Relaxed structures from a DFT study of Zn on Al's site at the Al core of the 90° Shockley partial in AlAs (F-43m)

They can include metastable forms and reference structures, such as a clean host or a free molecule. Learned potentials proposed many of the starting structures, and made any amorphous part.

The defect in the dipole's cell (Al287As288Zn, charge +2, net moment 1 μB), relaxed in r2SCAN:
576
Lattice="19.6482 -19.728 0.0167 22.0094 19.728 -0.0284 0 0 16.0645" pbc="T T T"
As 20.449 -16.855 0.015
Al 22.745 -16.021 0.018
As 15.682 -13.563 0.014
As 22.638 -13.562 0.013
Al 18.008 -12.738 0.014
Al 24.924 -12.7 0.008
As 10.989 -10.277 0.025
As 17.978 -10.274 0.009
As 24.899 -10.251 0.004
Al 20.301 -9.454 0.007
Al 13.323 -9.44 0.006
As 20.34 -6.99 0.003
As 27.227 -6.99 0.002
Al 15.713 -6.169 0.001
Al 22.659 -6.162 0.001
Al 29.538 -6.208 0.022
Al 8.627 -6.126 0.018
As 36.284 -3.796 -0.007
As 8.558 -3.655 0.015
As 29.606 -3.742 0.016
Al 3.827 -2.871 0.011
As 18.532 -0.43 0.006
Al 1.12 0.418 0.017
Al 8.126 0.432 0.021
As 35.479 2.828 0.012
As 21.177 2.873 -0.008
Al 23.515 3.716 -0.008
Al 37.805 3.704 -0.011
As 30.65 6.111 0.04
As 16.726 6.182 -0.001
As 23.629 6.173 -0.002
Al 19.036 6.991 -0.004
Al 25.962 6.989 0.005
Al 32.989 6.961 0.006
As 12.158 9.438 -0.01
As 19.06 9.443 0.004
As 26.002 9.454 0.002
Al 14.461 10.228 0.027
Al 21.364 10.277 -0.004
Al 28.331 10.278 0.014
As 21.327 12.738 -0.007
As 28.314 12.75 -0.004
Al 16.726 13.485 -0.003
Al 23.635 13.563 -0.011
As 23.525 16.024 -0.022
Al 18.892 16.828 -0.021
As 3.468 -0.421 0.073
Al 30.634 3.63 0.1
As 14.434 12.671 0.074
Al 31.924 -3.017 0.231
As 32.482 -0.61 0.745
As 34.784 -0.618 1.751
Zn 11.044 0.689 1.774
As 12.223 -3.599 1.898
As 28.848 -0.472 1.94
Al 24.361 0.43 1.931
As 16.987 -16.847 2.016
Al 19.3 -16.016 2.021
As 19.178 -13.56 2.019
As 26.074 -13.531 2.001
Al 14.479 -12.77 2.023
Al 21.486 -12.736 2.017
As 14.475 -10.287 2.018
As 21.453 -10.278 2.012
As 28.334 -10.255 2.001
Al 16.812 -9.458 2.019
Al 30.652 -9.511 2.01
Al 9.825 -9.422 2.036
Al 23.758 -9.448 2.013
As 30.644 -7.08 2.015
As 16.855 -6.985 2.02
As 23.789 -6.991 2.007
As 9.836 -6.928 2.026
Al 19.194 -6.17 2.012
Al 26.096 -6.178 2.006
Al 12.181 -6.092 1.972
As 5.048 -3.672 2.027
As 19.326 -3.704 2.012
As 26.195 -3.717 1.998
Al 35.155 -3.049 2.018
Al 14.641 -2.877 1.973
Al 21.668 -2.866 1.999
Al 28.502 -2.93 2.015
As 15.02 -0.416 2.038
As 22.003 -0.414 1.981
Al 4.675 0.431 2.04
Al 17.417 0.42 2.007
Al 39.335 0.43 1.972
As 4.251 2.871 2.006
As 17.716 2.867 2
As 24.683 2.877 1.988
As 10.929 3.056 1.955
Al 34.2 3.58 2.022
Al 20.045 3.702 1.998
Al 27.054 3.68 2
Al 6.51 3.751 1.963
Al 13.208 3.811 2.023
As 27.135 6.147 2.008
As 34.15 6.076 2.005
As 13.291 6.237 2.001
As 20.16 6.158 2.006
Al 8.707 7.04 1.965
Al 15.601 6.996 2.015
Al 22.477 6.997 2.005
As 15.612 9.435 2.03
As 29.511 9.438 2.023
As 22.518 9.458 2.006
Al 17.91 10.255 2.014
Al 24.838 10.286 2.007
As 17.872 12.707 2.015
As 24.816 12.752 2.001
Al 20.163 13.547 2.002
Al 27.138 13.585 2.005
As 20.048 16.006 1.988
Al 22.336 16.847 1.984
As 22.012 19.303 1.989
Al 32.936 -6.303 2.124
Al 7.377 -2.821 2.054
As 7.103 -0.352 2.126
Al 29.483 6.953 2.051
As 31.765 2.781 2.155
As 32.894 -3.868 2.267
Al 31.08 0.412 2.477
As 11.605 -0.415 3.839
As 38.129 -0.425 3.921
Al 27.697 0.417 3.894
Al 35.747 0.415 3.888
As 20.458 -16.854 4.026
Al 22.753 -16.019 4.029
As 15.681 -13.572 4.025
As 22.634 -13.567 4.025
Al 18.007 -12.745 4.024
Al 24.927 -12.738 4.02
As 10.99 -10.288 4.038
As 17.981 -10.283 4.021
As 24.886 -10.289 4.018
Al 20.302 -9.46 4.019
Al 27.183 -9.479 4.013
Al 13.316 -9.421 4.02
As 20.343 -6.998 4.014
As 27.183 -7.043 4.015
As 13.336 -6.927 4.004
Al 29.5 -6.333 4.023
Al 22.659 -6.165 4.012
Al 8.673 -6.062 4.041
Al 15.691 -6.133 4.02
As 29.492 -3.915 4.006
As 36.291 -3.772 4.048
As 15.782 -3.654 4.02
As 22.785 -3.705 4.004
As 8.689 -3.547 4.046
Al 3.809 -2.879 4.026
Al 18.17 -2.868 4.01
Al 25.102 -2.876 4.001
Al 11.136 -2.833 3.977
As 3.492 -0.421 4.012
As 18.489 -0.415 4.034
As 25.392 -0.421 3.969
Al 1.152 0.423 3.998
Al 20.866 0.422 3.997
As 28.208 2.839 4.03
As 14.298 2.884 3.994
As 21.182 2.871 4
As 35.458 2.856 4.01
As 7.597 3.029 4.026
Al 16.613 3.699 4.017
Al 23.521 3.708 3.996
Al 37.802 3.696 3.988
Al 9.87 3.874 3.983
As 16.711 6.151 4.021
As 23.636 6.17 4.007
As 9.846 6.294 3.988
Al 32.99 6.949 4.021
Al 12.157 7.037 4.011
Al 19.021 6.975 4.015
Al 25.969 6.993 4.012
As 19.053 9.43 4.018
As 12.152 9.467 4.017
As 26.015 9.465 4.012
Al 14.468 10.217 4.047
Al 21.357 10.269 4.015
Al 28.347 10.3 4.024
As 21.321 12.73 4.009
As 28.35 12.787 4.012
Al 16.728 13.501 4.032
Al 23.628 13.556 4.006
As 23.513 16.017 3.994
Al 18.89 16.849 3.986
Al 13.933 0.451 4.077
As 30.645 6.104 4.083
As 14.452 12.65 4.09
Al 7.948 0.637 4.227
Al 30.62 3.623 4.151
Al 31.704 -3.042 4.27
As 31.187 -0.624 4.804
Al 10.461 0.651 5.67
As 28.873 -0.616 5.775
As 34.814 -0.482 5.928
Al 39.318 0.419 5.937
As 16.967 -16.856 6.026
Al 19.287 -16.028 6.032
As 19.169 -13.57 6.034
As 26.064 -13.518 6.045
Al 14.515 -12.733 6.034
Al 21.479 -12.745 6.034
As 14.493 -10.262 6.023
As 21.444 -10.287 6.029
As 28.333 -10.246 6.028
Al 23.749 -9.458 6.023
Al 30.647 -9.489 6.045
Al 9.827 -9.428 6.047
Al 16.825 -9.447 6.025
As 16.866 -6.98 6.013
As 23.774 -7.004 6.022
As 9.838 -6.935 6.047
Al 19.202 -6.166 6.018
Al 26.081 -6.206 6.024
Al 12.185 -6.098 6.035
As 26.155 -3.756 6.018
As 5.014 -3.706 6.032
As 19.331 -3.704 6.006
As 12.239 -3.604 6.042
Al 28.466 -3.036 6.003
Al 7.333 -2.86 6.041
Al 21.671 -2.867 6.009
Al 35.132 -2.945 6.038
As 22.002 -0.416 5.995
Al 24.332 0.441 5.987
As 4.227 2.878 6.03
As 17.733 2.863 6.016
As 24.665 2.887 6.01
As 10.956 3.005 5.982
Al 20.054 3.697 6.01
Al 27.023 3.701 6.014
Al 13.269 3.764 6.018
As 13.283 6.204 6.01
As 20.166 6.157 6.019
As 27.125 6.163 6.026
As 34.198 6.154 6.028
Al 8.702 7.047 6.008
Al 15.593 6.985 6.034
Al 22.481 6.99 6.016
As 22.517 9.451 6.02
As 29.506 9.452 6.038
Al 17.912 10.243 6.027
Al 24.836 10.273 6.021
As 17.882 12.692 6.028
As 24.803 12.737 6.014
Al 20.165 13.554 6.015
Al 27.123 13.559 6.017
As 20.049 16.017 5.998
Al 22.339 16.855 6
As 22.03 19.315 5.972
As 30.643 -7.054 6.052
Al 32.946 -6.294 6.11
Al 14.646 -2.809 6.055
As 6.838 -0.424 6.118
Al 4.522 0.427 6.05
Al 17.339 0.421 6.052
Al 34.279 3.691 6.053
Al 6.486 3.767 6.063
Al 29.47 6.973 6.066
As 15.61 9.428 6.053
As 32.913 -3.855 6.197
As 14.94 -0.352 6.151
As 31.944 2.831 6.174
Al 32.599 0.454 6.489
As 10.177 -0.44 7.831
As 25.545 -0.413 7.938
Al 27.933 0.423 7.908
Al 35.974 0.395 7.888
As 20.441 -16.858 8.043
As 15.684 -13.565 8.045
As 22.632 -13.562 8.044
Al 18.009 -12.74 8.044
Al 24.916 -12.695 8.041
As 17.979 -10.275 8.037
As 24.896 -10.247 8.035
Al 20.301 -9.454 8.037
Al 13.325 -9.447 8.037
Al 27.2 -9.433 8.033
As 13.369 -6.971 8.017
As 20.34 -6.99 8.03
As 27.226 -6.983 8.036
Al 15.716 -6.161 8.025
Al 22.658 -6.16 8.03
As 36.286 -3.794 8.025
As 15.847 -3.699 8.011
As 22.788 -3.695 8.021
As 29.606 -3.74 8.049
Al 18.208 -2.875 8.019
Al 25.111 -2.859 8.018
Al 10.844 -2.837 7.965
As 18.567 -0.43 7.991
As 38.283 -0.434 7.978
Al 1.13 0.417 8.04
Al 20.889 0.425 7.994
As 35.48 2.828 8.043
As 7.623 2.892 8.042
As 21.189 2.875 8.018
As 28.237 2.861 8.001
As 14.408 3.021 8.026
Al 23.521 3.716 8.02
Al 37.807 3.702 8.021
Al 9.863 3.812 8.011
Al 16.692 3.771 8.028
As 9.846 6.244 8.003
As 16.754 6.207 8.038
As 23.631 6.172 8.028
Al 12.155 7.009 8.022
Al 19.054 7.01 8.031
Al 25.963 6.985 8.036
Al 32.989 6.959 8.039
As 12.154 9.441 8.025
As 25.998 9.448 8.034
As 19.069 9.459 8.038
Al 21.371 10.286 8.029
Al 28.326 10.267 8.047
As 21.329 12.745 8.025
As 28.299 12.734 8.032
Al 16.726 13.487 8.03
Al 23.637 13.566 8.024
As 23.522 16.027 8.012
Al 18.894 16.83 8.011
Al 22.732 -16.021 8.053
As 10.99 -10.28 8.059
Al 8.61 -6.153 8.057
Al 29.538 -6.207 8.054
As 8.521 -3.692 8.065
Al 3.822 -2.871 8.052
As 3.486 -0.417 8.093
Al 7.908 0.43 8.145
Al 30.633 3.629 8.131
As 30.649 6.11 8.072
Al 14.459 10.229 8.062
As 14.434 12.672 8.107
Al 31.925 -3.016 8.263
Al 13.965 0.625 8.267
As 32.482 -0.609 8.779
Al 11.665 0.635 9.439
As 34.786 -0.617 9.783
As 12.267 -3.594 9.906
As 16.987 -16.847 10.049
As 26.06 -13.517 10.034
As 14.478 -10.291 10.05
As 21.451 -10.277 10.044
As 28.331 -10.253 10.034
Al 16.815 -9.461 10.047
Al 30.648 -9.508 10.044
Al 23.754 -9.444 10.046
As 30.643 -7.077 10.048
As 16.86 -6.99 10.042
As 23.786 -6.986 10.039
Al 19.196 -6.169 10.04
Al 26.092 -6.171 10.039
Al 12.194 -6.086 9.993
As 19.332 -3.704 10.034
As 26.19 -3.711 10.029
Al 21.672 -2.862 10.027
Al 28.5 -2.928 10.047
Al 14.704 -2.832 10.003
As 28.842 -0.469 9.971
As 15.282 -0.433 10.043
As 22.021 -0.411 9.995
Al 17.553 0.415 10.033
Al 24.371 0.432 9.956
Al 39.346 0.43 10.004
As 4.221 2.867 10.042
As 17.771 2.872 10.03
As 24.688 2.88 10.02
As 10.97 2.953 9.982
Al 20.075 3.711 10.033
Al 27.057 3.682 10.032
Al 6.471 3.768 10.021
Al 13.232 3.823 10
As 27.138 6.15 10.041
As 34.15 6.074 10.038
As 20.179 6.167 10.037
As 13.297 6.251 10.04
Al 8.698 7.042 10.003
Al 15.608 7.003 10.044
Al 22.489 7.002 10.038
As 22.523 9.463 10.039
Al 17.913 10.261 10.046
Al 24.841 10.287 10.041
As 17.874 12.712 10.048
As 24.813 12.751 10.035
Al 20.165 13.551 10.035
Al 27.133 13.582 10.042
As 20.049 16.01 10.021
Al 22.337 16.85 10.02
As 22.028 19.307 10.021
Al 19.299 -16.018 10.056
As 19.177 -13.561 10.051
Al 14.481 -12.773 10.055
Al 21.485 -12.736 10.052
Al 9.829 -9.417 10.071
As 9.845 -6.922 10.06
As 5.036 -3.68 10.066
Al 35.155 -3.049 10.051
Al 7.357 -2.81 10.104
Al 4.641 0.425 10.108
Al 34.201 3.579 10.055
Al 29.485 6.955 10.084
As 15.615 9.442 10.064
As 29.514 9.441 10.056
Al 32.936 -6.302 10.156
As 31.764 2.781 10.187
As 32.894 -3.867 10.3
As 7.012 -0.36 10.253
Al 31.076 0.412 10.508
As 11.816 -0.396 11.721
Al 27.693 0.419 11.929
Al 35.75 0.415 11.919
Al 27.179 -9.474 12.043
Al 13.318 -9.421 12.049
As 20.341 -6.995 12.047
As 27.181 -7.038 12.046
As 13.342 -6.929 12.029
Al 22.657 -6.162 12.046
Al 15.702 -6.15 12.047
As 29.49 -3.913 12.038
As 15.814 -3.68 12.042
As 22.781 -3.7 12.038
Al 18.197 -2.871 12.041
Al 25.1 -2.872 12.035
Al 11.202 -2.775 11.966
As 25.387 -0.416 12.007
As 38.133 -0.424 11.952
Al 1.149 0.422 12.05
Al 14.1 0.415 11.982
Al 20.941 0.424 12.039
As 14.33 2.876 11.982
As 21.204 2.877 12.04
As 35.459 2.856 12.042
As 7.563 3.008 12.038
Al 16.629 3.702 12.021
Al 23.536 3.714 12.033
Al 37.803 3.696 12.023
Al 9.842 3.825 11.987
As 16.724 6.155 12.046
As 23.646 6.177 12.042
As 9.85 6.26 11.997
Al 12.148 7.04 12.036
Al 19.03 6.98 12.042
Al 25.977 7 12.046
As 19.057 9.434 12.049
As 12.149 9.47 12.05
As 26.023 9.472 12.046
Al 21.36 10.272 12.046
As 21.322 12.731 12.043
As 28.365 12.801 12.043
Al 23.628 13.557 12.041
As 23.51 16.017 12.03
Al 18.89 16.85 12.02
As 20.451 -16.855 12.065
Al 22.746 -16.022 12.072
As 15.681 -13.571 12.059
As 22.631 -13.568 12.061
Al 18.007 -12.745 12.058
Al 24.922 -12.733 12.057
As 10.992 -10.286 12.071
As 17.981 -10.281 12.054
As 24.882 -10.284 12.052
Al 20.302 -9.458 12.053
Al 29.498 -6.331 12.055
Al 8.688 -6.026 12.068
As 36.291 -3.771 12.081
As 8.726 -3.505 12.073
Al 3.805 -2.876 12.066
As 3.481 -0.421 12.087
As 18.607 -0.427 12.063
As 28.207 2.841 12.064
As 30.646 6.105 12.116
Al 32.991 6.95 12.053
Al 14.466 10.218 12.078
Al 28.355 10.312 12.056
As 14.452 12.651 12.123
Al 16.727 13.502 12.065
Al 30.62 3.624 12.184
Al 31.702 -3.041 12.302
Al 8.071 0.615 12.316
As 31.185 -0.623 12.836
Al 10.408 0.652 13.401
As 28.871 -0.616 13.809
As 19.335 -3.705 14.049
Al 28.465 -3.036 14.036
As 34.814 -0.482 13.958
Al 24.342 0.443 14.038
Al 39.312 0.419 13.974
As 17.731 2.87 14.042
As 10.956 2.986 13.971
Al 20.059 3.702 14.043
Al 13.228 3.765 13.953
As 13.289 6.202 14.029
Al 8.705 7.041 14.011
Al 22.484 6.992 14.049
As 24.809 12.74 14.046
Al 20.164 13.552 14.048
Al 27.13 13.568 14.045
As 20.047 16.015 14.032
Al 22.336 16.854 14.035
As 22.019 19.313 14.015
As 16.966 -16.855 14.062
Al 19.286 -16.026 14.07
As 19.169 -13.568 14.07
As 26.066 -13.518 14.077
Al 14.515 -12.731 14.068
Al 21.48 -12.744 14.069
As 14.492 -10.259 14.057
As 21.444 -10.285 14.064
As 28.334 -10.25 14.05
Al 23.748 -9.457 14.059
Al 30.646 -9.488 14.076
Al 9.829 -9.418 14.077
Al 16.826 -9.449 14.061
As 30.642 -7.053 14.084
As 16.866 -6.983 14.052
As 23.772 -7.003 14.057
As 9.845 -6.922 14.072
Al 32.945 -6.293 14.142
Al 19.202 -6.168 14.056
Al 26.08 -6.205 14.057
Al 12.191 -6.089 14.055
As 26.154 -3.755 14.052
As 5.028 -3.701 14.06
As 12.253 -3.597 14.054
Al 14.666 -2.881 14.071
Al 21.676 -2.866 14.05
Al 35.131 -2.945 14.07
Al 7.344 -2.823 14.065
As 15.086 -0.428 14.054
As 22.015 -0.416 14.062
Al 4.545 0.421 14.124
Al 17.465 0.421 14.05
As 4.234 2.875 14.067
As 24.669 2.889 14.051
Al 27.027 3.705 14.051
Al 34.279 3.691 14.085
Al 6.496 3.764 14.068
As 20.167 6.159 14.051
As 27.128 6.167 14.061
As 34.198 6.155 14.06
Al 15.594 6.986 14.05
Al 29.473 6.978 14.1
As 15.611 9.427 14.083
As 22.519 9.453 14.053
As 29.51 9.458 14.071
Al 17.912 10.241 14.058
Al 24.838 10.277 14.053
As 17.882 12.69 14.06
As 32.912 -3.855 14.229
As 6.844 -0.412 14.188
As 31.945 2.832 14.206
Al 32.598 0.454 14.52
As 10.556 -0.344 15.735
Al 27.936 0.422 15.946
Al 35.969 0.396 15.921
Al 10.883 -2.783 15.984
As 25.549 -0.415 15.984
As 38.275 -0.436 16.012
As 7.654 2.88 16.045
As 28.239 2.86 16.036
As 14.3 3.025 16.036
Al 9.87 3.837 15.984
As 9.848 6.263 16.015
Al 12.158 7.006 16.04
Al 27.204 -9.441 16.061
As 13.361 -6.961 16.052
As 15.841 -3.703 16.063
As 22.79 -3.697 16.06
Al 18.206 -2.883 16.061
Al 25.113 -2.861 16.054
Al 20.874 0.424 16.054
Al 14.333 0.64 16.055
Al 16.654 3.742 16.051
